DFT results

Compound	Space group	Theory	Average static dielectric constant	Average polar optical phonon energy ħω_po [meV]	Average phonon energy ⟨ħω⟩ [meV]
monoclinic GaAl7N8 (gallium aluminum nitride)	Cm	r2SCAN meta-GGA	8.3	110	64
MgHgSi2P4	I-4	r2SCAN meta-GGA	12.7	37	34
monoclinic Ba3SbP	P21/c	r2SCAN meta-GGA	19.3	21	12
monoclinic AgCdGaTe3 (silver cadmium gallium telluride)	Cm	r2SCAN meta-GGA	12.4	21	14
In7AlSb8	F-43m	r2SCAN meta-GGA	16.3	23	16
distorted antiperovskite Ca3AsN	-	r2SCAN meta-GGA	24.0	39	27
stannite-type CuZn2InS4	-	r2SCAN meta-GGA	9.6	38	25
Cu2ZnSnS4	I-4	r2SCAN meta-GGA	11.9	36	24
hexagonal CaIn2P2 (calcium indium phosphide)	P63/mmc	r2SCAN meta-GGA	17.1	39	22
tetragonal Mg3ZnO4 (magnesium zinc oxide)	P4/mmm	r2SCAN meta-GGA	11.9	82	46
HgBeSe2	Pna21	r2SCAN meta-GGA	13.9	20	25
cubic Al4SbAs3	P-43m	r2SCAN meta-GGA	10.6	47	29